DFT results

Compound & System & Functional & Remark & Result \\
\hline
Si-Si bond-breaking attack of OH⁻(aq) on the Si(OH)$_3$-SiH$_3$ cluster model of silicon & 2 further explicit waters, etchant at 1 mol/L, associative path & r²SCAN-D4/SMD//B3LYP-D4 & this method missed its lab check & Gibbs energy of the reactant complex relative to the separated reactants (25 °C) -30.5 kJ/mol; Gibbs energy of the first transition state relative to the separated reactants (Si-O forms and H transfer, 25 °C) 18.1 kJ/mol; Gibbs energy of the first intermediate relative to the separated reactants (adduct, 25 °C) 3.7 kJ/mol; Gibbs energy of the second transition state relative to the separated reactants (Si-Si breaks, 25 °C) 6.8 kJ/mol; Gibbs energy of the second intermediate relative to the separated reactants (with the bond broken and a new group on the center, 25 °C) -33.3 kJ/mol; Gibbs energy of the third transition state relative to the separated reactants (H transfer, 25 °C) -37.5 kJ/mol \\
Ga–O bond cleavage in the Ga silicate cluster model [Ga(OH)$_3$-OSi(OH)$_3$]⁻ by OH⁻ in aqueous solution & 3 further explicit waters, etchant at 1 mol/L, hydrolysis & ωB97M-V/C-PCM//B3LYP-D4 & this method missed its lab check; continuum solvation is poor at so high a charge; includes the metal's uptake of water; the metal may hold too few waters; forms with a further bridge, which can be much lower, were left out & Gibbs energy of the reactant complex relative to the separated reactants (25 °C) -7.1 kJ/mol; Gibbs energy of the transition state relative to the separated reactants (Ga-O breaks, 25 °C) 29.1 kJ/mol; Gibbs energy of the product complex relative to the separated reactants (25 °C) 10.5 kJ/mol \\
aqueous-phase hydrolysis of the Si-C linkage by H$_3$O⁺ in the Si(NH$_2$)$_3$-CH$_2$SiH$_3$ cluster representing SiCN & 3 further explicit waters, etchant at 1 mol/L, associative path & PBE0-D3(BJ)/SMD//B3LYP-D4 & this method missed its lab check & Gibbs energy of the reactant complex relative to the separated reactants (25 °C) -35.3 kJ/mol; Gibbs energy of the first transition state relative to the separated reactants (Si-O forms and 2 H transfers, 25 °C) 18.8 kJ/mol; Gibbs energy of the first intermediate relative to the separated reactants (adduct, 25 °C) -86.7 kJ/mol; Gibbs energy of the second transition state relative to the separated reactants (Si-O forms and 2 H transfers, 25 °C) -9.0 kJ/mol; Gibbs energy of the second intermediate relative to the separated reactants (adduct, 25 °C) -85.7 kJ/mol; Gibbs energy of the third transition state relative to the separated reactants (Si-C breaks and H transfer, 25 °C) 47.5 kJ/mol \\
Si-N bond breaking in silicon nitride (modeled by the cluster Si(OH)$_3$-NHSiH$_3$) by an aqueous F⁻/NH$_4$⁺ etchant & 3 further explicit waters, etchant at 1 mol/L, its parts already together, associative path & PBE0-D3(BJ)/SMD//B3LYP-D4 & this method missed its lab check & Gibbs energy of the reactant complex relative to the separated reactants (25 °C) 3.7 kJ/mol; Gibbs energy of the first transition state relative to the separated reactants (Si-F forms, 25 °C) 43.0 kJ/mol; Gibbs energy of the first intermediate relative to the separated reactants (adduct, 25 °C) 27.6 kJ/mol; Gibbs energy of the second transition state relative to the separated reactants (H transfer, 25 °C) 36.6 kJ/mol; Gibbs energy of the second intermediate relative to the separated reactants (adduct, 25 °C) 20.0 kJ/mol; Gibbs energy of the product complex relative to the separated reactants (25 °C) -9.6 kJ/mol \\
Si–F bond-breaking reaction in the aqueous acid hydrolysis of Si(OH)F$_2$-F by H$_3$O⁺ & 3 further explicit waters, etchant at 1 mol/L, associative path & ωB97M-V/SMD//B3LYP-D4 & this method missed its lab check; probably too high, as the hydronium must stay beside the bond & Gibbs energy of the reactant complex relative to the separated reactants (25 °C) 30.8 kJ/mol; Gibbs energy of the first transition state relative to the separated reactants (Si-O forms, 25 °C) 49.3 kJ/mol; Gibbs energy of the first intermediate relative to the separated reactants (adduct, 25 °C) 44.9 kJ/mol; Gibbs energy of the second transition state relative to the separated reactants (H transfer, 25 °C) 61.2 kJ/mol; Gibbs energy of the second intermediate relative to the separated reactants (adduct, 25 °C) 45.1 kJ/mol; Gibbs energy of the third transition state relative to the separated reactants (Si-F breaks and H transfer, 25 °C) 76.8 kJ/mol \\
rupture of the Si–N linkage upon H$_2$F$_3$⁻ attack on Si(NH$_2$)$_3$–NHSiH$_3$ (a molecular model of silicon nitride) in aqueous media & 3 further explicit waters, etchant at 1 mol/L, associative path & ωB97M-V/SMD//B3LYP-D4 & this method missed its lab check & Gibbs energy of the reactant complex relative to the separated reactants (25 °C) -5.7 kJ/mol; Gibbs energy of the first transition state relative to the separated reactants (Si-F forms, 25 °C) 13.7 kJ/mol; Gibbs energy of the first intermediate relative to the separated reactants (adduct, 25 °C) -45.8 kJ/mol; Gibbs energy of the second transition state relative to the separated reactants (2 H transfers, 25 °C) -6.7 kJ/mol; Gibbs energy of the second intermediate relative to the separated reactants (adduct, 25 °C) -33.8 kJ/mol; Gibbs energy of the third transition state relative to the separated reactants (Si-N breaks, 25 °C) -10.1 kJ/mol \\
reaction in water in which ethaneperoxoic acid oxidizes the germanium cluster model GeH(GeH$_3$)(OH)-H at its Ge–H bond & 3 further explicit waters, etchant at 1 mol/L, one-step oxidation & PBE0-D3(BJ)/SMD//B3LYP-D4 & this method missed its lab check & Gibbs energy of the reactant complex relative to the separated reactants (25 °C) 15.0 kJ/mol; Gibbs energy of the transition state relative to the separated reactants (Ge-O forms, H-O forms, Ge-H breaks, O-O breaks and 2 H transfers, 25 °C) 93.1 kJ/mol; Gibbs energy of the product complex relative to the separated reactants (25 °C) -362.9 kJ/mol \\
Si–N bond cleavage in the silicon nitride cluster model Si(OH)$_3$-N(SiH$_3$)$_2$ by HF with H$_3$PO$_4$ in aqueous solution & 3 further explicit waters, etchant at 1 mol/L, its parts already together, associative path & r²SCAN-D4/SMD//B3LYP-D4 & this method missed its lab check & Gibbs energy of the reactant complex relative to the separated reactants (25 °C) 9.9 kJ/mol; Gibbs energy of the first transition state relative to the separated reactants (Si-F forms, 25 °C) 51.1 kJ/mol; Gibbs energy of the first intermediate relative to the separated reactants (adduct, 25 °C) 29.5 kJ/mol; Gibbs energy of the second transition state relative to the separated reactants (2 H transfers, 25 °C) 25.4 kJ/mol; Gibbs energy of the second intermediate relative to the separated reactants (adduct, 25 °C) 20.1 kJ/mol; Gibbs energy of the third transition state relative to the separated reactants (H transfer, 25 °C) 37.7 kJ/mol \\